r²SCAN predicts that Sr2La2MgTi3O12 (space group P1) has a ρ of 5.60 g/cc, an E_hull (compound itself excluded from the hull) of 16 meV per atom and a cohesive energy of 6.55 eV per atom.

PBEsol predicts that intermetallic Ni4Al (space group I4/m) (compare: mixture) has a GGA-PBEsol bandgap E_g of 0.00 eV.

HSE06 gives ordered Mg0.5Zn0.5Se (space group Pmn2_1) a net magnetization of 0.00 μ_B/atom.

r2SCAN with the coupling to phonons gives scandium indium sulfide (Sc8InS4) (space group I4/m) a γ (r2SCAN, with SOC correction if any) of 11.68 mJ/(mol K²).

r²SCAN predicts that SiTe (space group R3m) (carriers: electrons, per-atom: 0.05) has a r2SCAN superconducting transition temperature at a doping of 0.05 electrons per atom of 11.2 K, an anisotropic T_c at a doping of 0.05 electrons per atom (r2SCAN) of 11.3 K, an electron-phonon coupling strength calculated with r2SCAN for 0.05 added electrons per atom of 1.13 and an α²F-weighted log-average phonon energy from r2SCAN with 0.05 excess electrons per atom of 11.0 meV.

r2SCAN+rVV10 gives the (100) surface of erbium bismuth chloride (ErBiCl6) (space group Amm2) a surface energy σ of 0.55 J/m^2.

r2SCAN+D4, with independent particles gives 1T-TiSe2 a k (film, λ = 193 nm) of 1.59 and a refractive index n of the film at 193 nm of 1.02.

HSE06 predicts that orthorhombic ZnGeN2 (space group Pna21) has a net magnetization of 0.00 μ_B/atom.

r2SCAN+rVV10 gives InNb3O9 (space group Pc) a net magnetization of 0.00 μ_B/atom.

strained cells' stresses (r2SCAN+rVV10) predicts that ordered ZnTe0.8S0.2 (space group I-4) (temperature: 600, bands: hse06, carriers: electrons, doping: 19) has a P-wave modulus M as provided to AMSET of 93 GPa.

HSE06+D3 gives SbAsSe3 (space group Pnma) a calculated bandgap energy of 0.86 eV.

r2SCAN+D4 gives hafnium selenide (Hf3Se2) (space group I4/mmm) a net magnetization of 0.00 μ_B/atom.

r²SCAN predicts that the (001) surface of barium niobium oxide (Ba3Nb5O15) (space group P4/mbm) has a surface energy σ of 1.04 J/m^2.

G0W0 from r2SCAN predicts that hafnium boride (Hf2B3) (space group Cmcm) has a hot-electron lifetime at 2 eV (G0W0) of 14.5 fs, a hot-electron inelastic mean free path at 2 eV calculated with G0W0 of 10.1 nm, a hot-electron inelastic mean free path at 5 eV calculated with G0W0 of 2.2 nm, an inelastic lifetime τ of 2 eV holes in the G0W0 approximation of 8.9 fs and a hot-hole inelastic mean free path λ_h at 2 eV from one-shot GW of 2.9 nm.

Boltzmann equation in r2SCAN+rVV10 gives Ba2SbBr (space group R-3m) a ratio of coherence conductivity κ_c to total lattice thermal conductivity κ_L at room temperature (BTE with the r2SCAN functional) of 4.18 %, a ratio of κ_L in the most conductive direction to that in the least conductive at room temperature (Boltzmann transport, r²SCAN) of 1.77, a lowest directional κ_L at room temperature (r2SCAN, phonon BTE) of 1.01 W/(m K), an average phonon linewidth-to-frequency ratio at room temperature from the Boltzmann transport equation with r2SCAN of 2.73 % and an orientation-averaged phonon thermal conductivity at room temperature from r²SCAN Boltzmann transport calculations of 1.53 W/(m K).

r²SCAN predicts that intermetallic RuZn (space group P4/nmm) has a ρ of 10.23 g/cc, an E_hull (compound itself excluded from the hull) of 44 meV per atom, a cohesive energy of 3.96 eV per atom and a DOS at the Fermi level of 0.37 per eV per atom.

Meep, on r2SCAN predicts that L10 PdAu (space group P4/mmm) has a wire-grid polarizer extinction ratio at 193 nm of 15.1 dB and a wire-grid polarizer transmittance at 193 nm of 25 %.

HSE06 predicts that lithium terbium phosphide (Li3TbP2) (space group P-3m1) (remark: 4f levels left out) has a calculated bandgap energy of 0.73 eV.

r2SCAN, of the electrons alone, at long wavelengths predicts that RbCuO2 (space group Cmcm) has a refractive index anisotropy (Δn) of 0.863 and a refractive index of 1.896.

r²SCAN predicts that the (105) surface of ErNi2Si2 (space group I4/mmm) (no spin) has a surface energy σ of 1.83 J/m^2.

a fit to the RPA's screening (on r2SCAN's bands) gives SrZrTeO6 (space group P312) a screening parameter μ of 1.38 Å⁻¹.

r2SCAN+rVV10 predicts that intermetallic Ba4Sn9Bi3 (space group P6_3/mmc) has a ρ of 7.23 g/cc, an E_hull (compound itself excluded from the hull) of 13 meV per atom, a cohesive energy of 3.54 eV per atom and a DOS at the Fermi level of 0.43 per eV per atom.

r²SCAN predicts that titanium niobium aluminum carbide (TiNbAlC) (space group P6_3mc) has a heat of formation of -0.72 eV per atom.

anisotropic Eliashberg theory in r2SCAN gives bismuth scandium telluride (BiSc3Te2) (space group Immm) a superconducting transition temperature from anisotropic Eliashberg theory with the r2SCAN functional of 0.7 K.

r2SCAN+rVV10 predicts that ordered PtSe0.25S0.75 (space group P-4m2) has a V/N of 19.1 Å³ per atom.

r2SCAN+rVV10 predicts that Sr2As (space group R-3m) has a V/N of 42.6 Å³ per atom.

r2SCAN+rVV10 gives calcium zinc oxide (Ca3ZnO4) (space group P4/mmm) a bulk modulus of 127 GPa.

r2SCAN+U gives magnesium iron niobium oxide (Mg2FeNb2O8) (space group C2/c) a V/N of 11.2 Å³ per atom.

r²SCAN gives the (110) surface of SrGa2B2O7 (space group Cmcm) a surface energy σ of 1.00 J/m^2.

rev-vdW-DF2 predicts that Ho2SBr2 (space group R-3m) has a V/N of 25.4 Å³ per atom.

HSE06 gives barium selenide (BaSe3) (space group P-42_1m) a heat of formation of -1.18 eV per atom.

HSE06, on the structure from r2SCAN gives thorite (ThSiO4) an ε_∞ (HSE06) of 3.36.